DFT results

Compound	Symmetry	Case	Theory	Remark	Result
tantalum tungsten germanide TaWGe2	P4/mmm	-	DFT (PBE)	-	mean density of states in a window of roughly ±0.2 eV centred on EF 0.793 states/eV per atom; Fermi-surface average of vF 4.735 10⁵ m/s
Ta2NbN3	P-62m	+4.5% shear strain between [1-100] and [11-20]	PW91	-	mean density of states in a window of roughly ±0.2 eV centred on EF 0.129 states/eV per atom
lanthanum neodymium hydride LaNdH6	R-3m	(0001) plane strained biaxially by +1.5%, remaining dimensions unchanged	DFT-LDA	-	mean density of states in a window of roughly ±0.2 eV centred on EF 0.790 states/eV per atom; spin polarization P close to the Fermi level 96.93 %; maximum atom-resolved spin moment 2.955 Bohr magnetons; strain energy Es 2.834 meV atom⁻¹; mean in-plane stress σ∥ (positive = tensile) 3.373 GPa
lanthanum zinc aluminum arsenide LaZn2AlAs	P4/nmm	-	DFT (PBEsol)	-	mean density of states in a window of roughly ±0.2 eV centred on EF 0.312 states/eV per atom
cobalt nickel silicide Co3NiSi4	R3	(0001) biaxial strain, ε = -3%	WC	-	mean density of states in a window of roughly ±0.2 eV centred on EF 0.407 states/eV per atom; strain energy Es 28.41 meV atom⁻¹; mean in-plane stress σ∥ (positive = tensile) -14.49 GPa
Pb-Ga compound Pb3Ga5	C222	fixed Pb3Sn5 cell	r2SCAN meta-GGA	doubtful: a control may not isolate what it is meant to, or may not be quite as described	mean density of states in a window of roughly ±0.2 eV centred on EF 0.510 states/eV per atom
WC-type TaN	-	(0001) biaxial strain, ε = -3%	DFT (PBE)	-	mean density of states in a window of roughly ±0.2 eV centred on EF 0.030 states/eV per atom; strain energy Es 52.06 meV atom⁻¹; mean in-plane stress σ∥ (positive = tensile) -27.17 GPa
Ni3ISn2N	R3m	-0.5% uniaxial strain along [1-100]	DFT (PBEsol)	-	mean density of states in a window of roughly ±0.2 eV centred on EF 0.466 states/eV per atom; strain energy Es 0.068 meV atom⁻¹; tension-positive uniaxial stress -0.227 GPa
Pd3Sn	P-6m2	+2.4% biaxial strain in the (0001) plane, other dimensions held	DFT-LDA	doubtful	mean density of states in a window of roughly ±0.2 eV centred on EF 0.722 states/eV per atom
Mn-Fe compound Mn2Fe3	Fmmm	under uniaxial strain of -1.2% in the [010] direction	DFT (PBEsol)	-	mean density of states in a window of roughly ±0.2 eV centred on EF 1.315 states/eV per atom; spin polarization P close to the Fermi level 45.74 %; maximum atom-resolved spin moment 2.205 Bohr magnetons; strain energy Es 1.143 meV atom⁻¹; tension-positive uniaxial stress -2.941 GPa
Co-Ni-Cu compound Co2NiCu2	P3m1	under uniaxial strain of +0.75% in the [0001] direction	DFT (PBEsol)	doubtful	mean density of states in a window of roughly ±0.2 eV centred on EF 0.845 states/eV per atom; spin polarization P close to the Fermi level -60.72 %; strain energy Es 0.602 meV atom⁻¹
D022-TiGa3	-	fixed TiAl3 cell	r2SCAN+rVV10	-	mean density of states in a window of roughly ±0.2 eV centred on EF 0.373 states/eV per atom; Fermi-surface average of vF 5.441 10⁵ m/s
Ni-Fe compound NiFe2	I4/mmm	-	DFT (PBEsol)	-	mean density of states in a window of roughly ±0.2 eV centred on EF 0.822 states/eV per atom; Fermi-surface average of vF 3.556 10⁵ m/s; spin polarization P close to the Fermi level -35.48 %; maximum atom-resolved spin moment 2.536 Bohr magnetons
Au-Cu-Sn compound Au3Cu3Sn2	Amm2	under uniaxial strain of -1.5% in the [010] direction	r2SCAN meta-GGA	-	mean density of states in a window of roughly ±0.2 eV centred on EF 0.257 states/eV per atom; strain energy Es 0.523 meV atom⁻¹; tension-positive uniaxial stress -0.578 GPa
Pt-Co-Al compound Pt4CoAl3	P3m1	-	r2SCAN meta-GGA	-	mean density of states in a window of roughly ±0.2 eV centred on EF 0.397 states/eV per atom; spin polarization P close to the Fermi level -6.78 %; maximum atom-resolved spin moment 1.610 Bohr magnetons
W4PI	P4mm	-	DFT (PBE)	-	mean density of states in a window of roughly ±0.2 eV centred on EF 0.678 states/eV per atom
W4HfCN4	R3m	-	DFT (PBE)	-	mean density of states in a window of roughly ±0.2 eV centred on EF 0.534 states/eV per atom
PtHg2GaPb2	R-3m	-	DFT (PBE)	-	mean density of states in a window of roughly ±0.2 eV centred on EF 0.380 states/eV per atom
tantalum niobium carbide Ta3NbC4	Cmmm	-	DFT (PBEsol)	-	mean density of states in a window of roughly ±0.2 eV centred on EF 0.323 states/eV per atom
Zr-Ta compound ZrTa2	I4/mmm	under uniaxial strain of -1.5% in the [001] direction	DFT-LDA	-	mean density of states in a window of roughly ±0.2 eV centred on EF 1.348 states/eV per atom; Fermi-surface average of vF 3.581 10⁵ m/s; strain energy Es 2.062 meV atom⁻¹; tension-positive uniaxial stress -1.998 GPa
Ag-Cu-In-Bi compound AgCu3InBi	P-6m2	-	DFT-LDA	-	mean density of states in a window of roughly ±0.2 eV centred on EF 0.334 states/eV per atom
zirconium tantalum germanide ZrTaGe2	Pmm2	under uniaxial strain of -2.4% in the [010] direction	r2SCAN meta-GGA	-	mean density of states in a window of roughly ±0.2 eV centred on EF 0.473 states/eV per atom
platinum iridium silicide Pt3IrSi4	Pm	-	revPBE+SOC	-	mean density of states in a window of roughly ±0.2 eV centred on EF 0.254 states/eV per atom
ZnGeN2	P-6m2	-	DFT-LDA	-	mean density of states in a window of roughly ±0.2 eV centred on EF 0.314 states/eV per atom; Fermi-surface average of vF 3.729 10⁵ m/s